[DFT-PBEsol] ordered Sn₀.₅Ge₀.₅O₂(010) [Cmmm, #65], 13.1 Å film: EA = 6.50 eV
[HSE06@PBE] ordered Sn₀.₅Si₀.₅O₂(100) [Pmn2₁, #31], 8.9 Å film: EA = 5.54 eV
[PBE+D3(BJ)] WSSe [Pm, #6], free-standing 2D crystal, 2 layers (remark: doubtful): EA = 3.72 eV
[rVV10] ordered W₀.₅Mo₀.₅S₂ [Pmma, #51], free-standing 2D crystal, 1 layer: EA = 4.15 eV
[HSE06@PBE] Ge₅SiAsP₅ [Cm, #8], free-standing 2D crystal, 2 layers (remark: doubtful): EA = 3.98 eV
[DFT-HSE06] ZrS2 [Pca21], (100) surface, 9.6 Å film: EA = 2.73 eV
[DFT-HSE06] In₃As₂Sb(11-20) [P3m1, #156], 8.8 Å film: EA = 3.77 eV
[DFT-PBEsol] wurtzite AlP [P63mc], (10-10) surface, 10.0 Å film: EA = 4.00 eV
[RPBE] wurtzite gallium arsenide(10-10) [P6₃mc, #186], 10.6 Å film: EA = 3.66 eV; vs expt.: GaAs (F-43m): electron affinity = 4.07 eV (300 K)
[DFT-r2SCAN] GaAl2As3 [P3m1], (11-20) surface, 6.0 Å film: EA = 4.91 eV
[DFT-PBE] Ga₂AlN₃(010) [Imm2, #44], 4.8 Å film: EA = 4.12 eV
[BLYP] ordered Hf₀.₅Zr₀.₅O₂(010) [Pc, #7], 10.1 Å film: EA = 3.47 eV
[revPBE] GaSe, sheet: EA = 3.63 eV
[DFT-PBE] SiO2 [I-4], (110) surface, 12.3 Å film: EA = 3.86 eV; vs expt.: SiO2 (phase not stated): electron affinity = 0.9 eV
[revPBE+D3(BJ)] BiSbSe₂Te [R3m, #160], free-standing 2D crystal, 2 layers: EA = 4.53 eV
[PBE+D3(BJ)] ZrSSe [P6₃mc, #186], free-standing 2D crystal, 2 layers (remark: doubtful): EA = 5.65 eV
[DFT-r2SCAN] ordered Ga₀.₈Al₀.₂P(100) [Imm2, #44], 3.9 Å film: EA = 3.63 eV
[HSE06@PBE] cotunnite hafnia(001) [Pnma, #62], 13.0 Å film: EA = 3.39 eV; vs expt.: HfO2 (phase not stated): electron affinity = 2.5 eV
[r2SCAN+D3(BJ)] As2Te3 [C2/m], sheet, 1 layer: EA = 4.07 eV
[DFT-PBE] ordered Ga₀.₈Al₀.₂As(010) [Cm, #8], 8.2 Å film: EA = 3.95 eV
[DFT-HSE06] ordered Mg₀.₂₅Cd₀.₂₅Zn₀.₅S(010) [Cm, #8], 9.8 Å film: EA = 3.29 eV
[HSEsol] GaAlNP [P3m1], (11-20) surface, 3.5 Å film: EA = 2.97 eV
[r2SCAN+D3(BJ)] tetragonal zirconium oxysulfide(100) [P4/nmm, #129], 3.6 Å film: EA = 4.30 eV
[DFT-PBE] Li4AgCl5 [I4/mmm], (100) surface, 7.5 Å film: EA = 3.18 eV
[DFT (LDA)] ordered GaAs₀.₅Sb₀.₅(11-20) [P3m1, #156], 8.3 Å film: EA = 4.14 eV
[LAK] potassium tetrafluorogallate(100) [I-4m2, #119], 14.9 Å film: EA = 3.62 eV
[PBE+D3(BJ)] Ga2AlAs2Sb [I-4m2], (100) surface, 8.4 Å film: EA = 3.98 eV
[rVV10] SnZnSSe [R3m, #160], free-standing 2D crystal, 1 layer (remark: doubtful): EA = 4.03 eV
[DFT-PBEsol] InGaAlAs₃(11-20) [P3m1, #156], 4.1 Å film: EA = 3.71 eV
[DFT-PBE] BiSbSTe₂, free-standing 2D crystal (remark: doubtful): EA = 3.96 eV
[PBEsol+D3(BJ)] Ga3PAs2 [Pmn21], (100) surface, 4.0 Å film: EA = 3.58 eV
[LAK] cadmium chloride [R-3m, #166], free-standing 2D crystal, 3 layers: EA = 3.89 eV